First-principles data

| Compound | Symmetry | Method | Result | expt. |
|---|---|---|---|---|
| Dy3Ag4Ge4 | Immm | DFT (r2SCAN) | D_calc 9.16 g/cm^3; energy above the lowest-energy combination of other phases 18 meV/atom; density of states at the Fermi level 0.21 per eV per atom | - |
| BeInGaTe4 | No. 82 | r2SCAN+rVV10 | D_calc 5.55 g/cm^3; E_coh per atom 3.22 eV per atom | - |
| ordered Sn0.5Ge0.5S | No. 10 | rev-vdW-DF2 | D_calc 4.60 g/cm^3; energy above the lowest-energy combination of other phases 32 meV/atom | - |
| NbCd3 | No. 221 | DFT (r2SCAN) | D_calc 9.17 g/cm^3; energy above the lowest-energy combination of other phases 98 meV/atom; E_coh per atom 2.30 eV per atom; density of states at the Fermi level 0.41 per eV per atom | - |
| Ra3Ga2O5Br2 | I4/mmm | r2SCAN+rVV10 | D_calc 7.70 g/cm^3; energy above the lowest-energy combination of other phases 131 meV/atom; E_coh per atom 4.77 eV per atom | - |
| AcCuSn | P63/mmc | DFT (r2SCAN) | D_calc 8.27 g/cm^3; energy above the lowest-energy combination of other phases -40 meV/atom; E_coh per atom 4.19 eV per atom; density of states at the Fermi level 0.18 per eV per atom | - |
| Na7O2Cl3 | No. 71 | DFT (r2SCAN) | D_calc 2.23 g/cm^3; energy above the lowest-energy combination of other phases 123 meV/atom; E_coh per atom 3.04 eV per atom | - |
| rock salt thorium monocarbide | - | DFT-PBE | D_calc 10.59 g/cm^3; E_coh per atom 7.35 eV per atom; density of states at the Fermi level 0.50 per eV per atom | density = 10.67 g/cm³ (NaCl type, X-ray density), cohesive energy = 7.35 eV per atom (cubic, atomization energy from thermochemical data at 298 K) |